Simulation summary

- scheelite-type hafnium germanate: r2SCAN meta-GGA shear modulus 104 GPa, Young's modulus 272 GPa
- ZnCd4S5 (space group Cmc21): r2SCAN meta-GGA shear modulus 20 GPa, Young's modulus 53 GPa